Simulation summary

According to DFT-PBEsol, ordered W0.5Mo0.5O3 (space group P4/mmm, tetragonal) (remark: doubtful) has a DOS near E_F (about ±0.2 eV) of 0.081 states/eV per atom.
At the DFT-PBEsol level, WMoP2As2 (space group Cm) shows a DOS near E_F (about ±0.2 eV) of 0.184 states/eV per atom.
According to WC, N3NbTaTi (space group Amm2, orthorhombic) (in the TaNbVN3 lattice) has a DOS near E_F (about ±0.2 eV) of 0.480 states/eV per atom.
According to MS2, ordered Hf0.5Ti0.5Si (space group Cmmm, orthorhombic) has a DOS near E_F (about ±0.2 eV) of 0.487 states/eV per atom.
At the DFT-PBEsol level, GdScTe2 (space group R-3m) (+1.6% uniaxial strain along [1-100]) (remark: doubtful) shows a DOS near E_F (about ±0.2 eV) of 1.028 states/eV per atom and a spin polarization around the Fermi energy of -45.58 %.
According to DFT (LDA), MgScGe2 (space group Amm2) has a DOS near E_F (about ±0.2 eV) of 0.446 states/eV per atom and an average Fermi velocity of 4.281 10⁵ m/s.
At the DFT-PBEsol level, ordered K0.5Na1.5Ga3 (space group I4mm, tetragonal) (+3% biaxial strain parallel to (001)) (remark: doubtful: the k-mesh, or the interpolation on it, may be too coarse) shows a DOS near E_F (about ±0.2 eV) of 0.073 states/eV per atom.
At the DFT-r2SCAN level, Ga3STe2 (space group P-3m1, trigonal) (remark: doubtful) shows a DOS near E_F (about ±0.2 eV) of 0.404 states/eV per atom.